When copper (Cu) is calculated with PW91, the DOS within ~0.2 eV of E_F is 0.293 states/eV per atom and the average Fermi velocity is 11.24 10⁵ m/s.